Calculated properties

[DFT (PBEsol)] YIrAgAl5 (C2/m): DOS within ~0.4 eV of EF = 0.344 states/eV per atom
[rev-vdW-DF2] AgP2VS6 (P2/c): DOS within ~0.4 eV of EF = 0.293 states/eV per atom, spin polarisation near the Fermi level = 33.00 %, largest local spin magnetic moment μ_spin = 1.584 Bohr magnetons
[DFT (r2SCAN)] triclinic Au₄Ag₃CdIn (P1̄), P1̄-ordered, unlike-pair fraction 100%: DOS within ~0.4 eV of EF = 0.272 states/eV per atom, E − E(Cm ordering) = -1.351 meV/atom
[DFT (r2SCAN)] Lu6TaO12 (R-3), -3% biaxial strain in the (0001) plane: DOS within ~0.4 eV of EF = 0.422 states/eV per atom, half-trace of the in-plane stress tensor (compression negative) = -11.85 GPa
[rMS-RPBEl] orthorhombic NbVReMoB₄ (Amm2), (100)-plane biaxial strain: +1%: DOS within ~0.4 eV of EF = 0.436 states/eV per atom
[optB88-vdW] La2SbSe (P4/mmm): DOS within ~0.4 eV of EF = 0.476 states/eV per atom
[rSCAN] tetragonal Fe₂TeS₆ (P4₂/mnm), at 20 GPa: DOS within ~0.4 eV of EF = 0.412 states/eV per atom, spin polarisation near the Fermi level = -28.09 %, largest local spin magnetic moment μ_spin = 1.248 Bohr magnetons
[MS2] monoclinic TaNiPt (C2/m), at 3 GPa (remark: doubtful: the average over energy may be far from the value at the Fermi level itself, and can even change the other way): DOS within ~0.4 eV of EF = 0.461 states/eV per atom
[MS0] MoMnPt4Al2 (P4mm): DOS within ~0.4 eV of EF = 0.554 states/eV per atom, largest local spin magnetic moment μ_spin = 3.881 Bohr magnetons
[hybrid DFT (HSE06)] trigonal Ni₄Cu₅Sn₃ (P3m1): DOS within ~0.4 eV of EF = 0.327 states/eV per atom
[DFT (r2SCAN)] triclinic Nb₄Ru₄CN₃ (P1̄): DOS within ~0.4 eV of EF = 0.574 states/eV per atom, E − E(I4mm ordering) = -7.352 meV/atom
[DFT (r2SCAN)] hexagonal FeCo₃Ni₃ (P6₃/m), (0001) plane strained biaxially by -3.6%, remaining dimensions unchanged: DOS within ~0.4 eV of EF = 0.588 states/eV per atom, spin polarisation near the Fermi level = -56.94 %, largest local spin magnetic moment μ_spin = 2.881 Bohr magnetons, strain energy per atom = 52.16 meV/atom, half-trace of the in-plane stress tensor (compression negative) = -24.16 GPa
[hybrid DFT (HSE06)] hexagonal ordered Ba₀.₅Sr₀.₅Si₂ (P6/mmm), in the BaCaSi₄ lattice: DOS within ~0.4 eV of EF = 0.409 states/eV per atom
[hybrid DFT (HSE06)] monoclinic Mg₃SnGe₅P₆ (Cm): DOS within ~0.4 eV of EF = 0.194 states/eV per atom
[DFT (PBEsol)] hexagonal ScMn₆Al₂Ge₄ (P6̄m2), ferromagnetic order: DOS within ~0.4 eV of EF = 0.791 states/eV per atom, spin polarisation near the Fermi level = 34.74 %, largest local spin magnetic moment μ_spin = 1.694 Bohr magnetons
[DFT (r2SCAN)] PtNi2Al3 (P4/mmm): DOS within ~0.4 eV of EF = 0.387 states/eV per atom
[mBEEF] monoclinic Hf₄CoNi₃Si₄ (Pm): DOS within ~0.4 eV of EF = 0.519 states/eV per atom
[DFT (LDA)] MnP-type IrSi (Pnma): DOS within ~0.4 eV of EF = 0.425 states/eV per atom
[DFT (r2SCAN)] monoclinic La₄AgS₇ (C2/m), (010)-plane biaxial strain: +2.4% (remark: doubtful: a missing or small moment may come from starting with too little spin, or none): DOS within ~0.4 eV of EF = 0.060 states/eV per atom
[hybrid DFT (HSE06)] Ba5SrLa2Cd8 (I4/mmm): DOS within ~0.4 eV of EF = 0.745 states/eV per atom
[DFT (r2SCAN)] monoclinic LaZnHfAs₃ (P2₁/m), -1.2% [001] uniaxial strain: DOS within ~0.4 eV of EF = 0.114 states/eV per atom, strain energy per atom = 1.076 meV/atom, axial stress under uniaxial loading (tensile positive) = -1.250 GPa
[AM05] tetragonal Pt₂NiZn (I4/mmm), AFM, alternating (110) planes: DOS within ~0.4 eV of EF = 1.012 states/eV per atom, largest local spin magnetic moment μ_spin = 0.639 Bohr magnetons
[LDA (VWN)] NiAuCuIn (F-43m): DOS within ~0.4 eV of EF = 0.440 states/eV per atom
[DFT (r2SCAN)] tetragonal MgCdSc₃Ag (I4/mmm), (110)-plane biaxial strain: -2%: DOS within ~0.4 eV of EF = 0.866 states/eV per atom, strain energy per atom = 5.283 meV/atom, half-trace of the in-plane stress tensor (compression negative) = -1.741 GPa
[DFT (r2SCAN)] V3WTi2C6 (P-3m1): DOS within ~0.4 eV of EF = 0.431 states/eV per atom
[OFR2] orthorhombic Sc₇Ni₂Te₂ (Imm2): DOS within ~0.4 eV of EF = 0.883 states/eV per atom
[HSEsol] orthorhombic Ta₃O₈ (Pmma), +0.75% [010] uniaxial strain: DOS within ~0.4 eV of EF = 0.314 states/eV per atom, strain energy per atom = 1.503 meV/atom, axial stress under uniaxial loading (tensile positive) = 4.717 GPa
[HSE06+D3(BJ)] trigonal Pt₅SSe₈Te (P3m1), (0001)-plane biaxial strain: +1%: DOS within ~0.4 eV of EF = 0.235 states/eV per atom
[HISS] orthorhombic Ti₃TaCo₄Al₄ (Pmm2): DOS within ~0.4 eV of EF = 0.561 states/eV per atom
[DFT (PBEsol)] tetragonal FeSn₅ (I4/mcm): DOS within ~0.4 eV of EF = 0.559 states/eV per atom, spin polarisation near the Fermi level = -9.50 %, G_VRH = 16.39 GPa, Young's modulus (Voigt–Reuss–Hill average) = 45.30 GPa, elastic modulus C11 = 91.34 GPa, elastic modulus C12 = 39.03 GPa
[DFT (PBEsol)] orthorhombic MnFe₂SiGe (Pmm2): DOS within ~0.4 eV of EF = 0.937 states/eV per atom, spin polarisation near the Fermi level = -23.94 %, largest local spin magnetic moment μ_spin = 2.404 Bohr magnetons, E − E(P2/m ordering) = 0.829 meV/atom
[HISS] monoclinic Zr₄V₄SiGe₃ (Pm): DOS within ~0.4 eV of EF = 0.389 states/eV per atom